First-principles data

Task: estimate the r²SCAN result for the (001) Sb2O(SO4)2 surface (P41212) (top layer O, then SbO).
Answer: outward relaxation of surface O atoms relative to the slab center -0.03 Å

Task: estimate the r²SCAN result for the (100) W3Al surface (Pm-3n) (top layer half a plane of W, then W2Al).
Answer: outward relaxation of surface W atoms relative to the slab center -0.17 Å

Q: What does r²SCAN give for the (001) surface of YNiGe3 (Cmmm) (ending in half a plane of YGe over NiGe2)?
A: The outward relaxation of surface Y atoms relative to the slab center is -0.24 Å and the outward relaxation of surface Ge atoms relative to the slab center is 0.11 Å.

Q: What does r2SCAN+U give for the (100) CaNiCoF6 surface (P42nm) (top layer 2 F, then F)?
A: The outward relaxation of surface F atoms relative to the slab center is 0.04 Å.

Q: What does r²SCAN give for the (210) surface of HfAs2 (Pnma) (ending in Hf over As)?
A: The outward relaxation of surface Hf atoms relative to the slab center is -0.36 Å.

Task: estimate the r²SCAN result for the (20-1) Y2CuGa2 surface (C2/m) (top layer Y, then YGa).
Answer: outward relaxation of surface Y atoms relative to the slab center -0.08 Å

Q: What does r²SCAN give for the (110) Mo4CrSi3 surface (I4/mcm) (top layer half a plane of Si, then 2 Mo)?
A: The outward relaxation of surface Si atoms relative to the slab center is -0.05 Å.

Q: What does r²SCAN give for the (100) Cd2GeP4 surface (Pnma) (top layer Cd2GeP2, then 2 P)?
A: The outward relaxation of surface Ge atoms relative to the slab center is 0.32 Å and the outward relaxation of surface Cd atoms relative to the slab center is -0.50 Å.

Q: What does r2SCAN+U give for the (110) surface of Na2CuCrF7 (Pnma) (ending in half a plane of F over F, F, 2 F, 2 F, Na4Cu2Cr2, 2 F, 2 F, F, F and 2 F)?
A: The outward relaxation of surface F atoms relative to the slab center is 0.03 Å.

Task: estimate the r2SCAN+rVV10 result for the (101) Cu4HfTe4 surface (I-42m) (top layer half a plane of Cu, then Te).
Answer: outward relaxation of surface Cu atoms relative to the slab center -0.38 Å

Task: estimate the r²SCAN result for a (001)-oriented surface of aluminium fluoride (AlF3) (Cmcm) (top layer half a plane of F, then F and Al).
Answer: outward relaxation of surface F atoms relative to the slab center 0.02 Å

Task: estimate the r2SCAN+rVV10 result for the (110) AsSe2 surface (C2/m) (top layer As, then AsSe).
Answer: outward relaxation of surface As atoms relative to the slab center -0.33 Å

Task: estimate the r2SCAN+rVV10 result for the (010) BaLaAlTe4 surface (P21/m) (top layer Te, then BaLaAlTe2).
Answer: outward relaxation of surface Te atoms relative to the slab center -0.17 Å

Task: estimate the r2SCAN+U result for the (10-14) rhombohedral iron(III) fluoride surface (R-3c) (top layer F, then FeF).
Answer: outward relaxation of surface F atoms relative to the slab center -0.12 Å

Task: estimate the r²SCAN result for the (11-20) Pr4NS3Cl3 surface (P63mc) (top layer Cl (out of PrSCl), then PrS (out of PrSCl) and Pr2NSCl).
Answer: outward relaxation of surface Cl atoms relative to the slab center -0.13 Å

Task: estimate the r2SCAN+rVV10 result for the (100) surface of Ba2P7Cl (P21/m) (ending in Cl over Ba and 2 P).
Answer: outward relaxation of surface Cl atoms relative to the slab center -0.24 Å

Q: What does r²SCAN give for the (001) BaAg3Al2 surface (Cmcm) (top layer half a plane of Al, then BaAg3)?
A: The outward relaxation of surface Al atoms relative to the slab center is -0.22 Å.

Q: What does r2SCAN+U give for the (010) Y2V2O7 surface (P-1) (top layer O, then YO)?
A: The outward relaxation of surface O atoms relative to the slab center is -0.34 Å.

Q: What does r2SCAN+rVV10 give for the (101) Ba2Zn surface (I4/mmm) (top layer half a plane of Zn, then Ba)?
A: The outward relaxation of surface Zn atoms relative to the slab center is -0.63 Å.

Task: estimate the r²SCAN result for the (10-1) CuTi2O2(PO4)2 surface (P21/c) (top layer TiO2, then O).
Answer: outward relaxation of surface Ti atoms relative to the slab center -0.72 Å

Task: estimate the r²SCAN result for the (0001) BaZnGe surface (P63/mmc) (top layer half a plane of Ba, then ZnGe).
Answer: outward relaxation of surface Ba atoms relative to the slab center -0.43 Å

Q: What does r2SCAN+U give for the (100) Ni2Te3O8 surface (C2/c) (top layer half a plane of O, then half a plane of Te, half a plane of O and O)?
A: The outward relaxation of surface O atoms relative to the slab center is -0.57 Å.

Task: estimate the r²SCAN result for the (001) DyNi2P2 surface (I4/mmm) (top layer half a plane of Dy, then P).
Answer: outward relaxation of surface Dy atoms relative to the slab center -0.26 Å

Task: estimate the r2SCAN+rVV10 result for the (0001) YAgTeS surface (R-3m) (top layer Ag, then Te).
Answer: outward relaxation of surface Ag atoms relative to the slab center -0.57 Å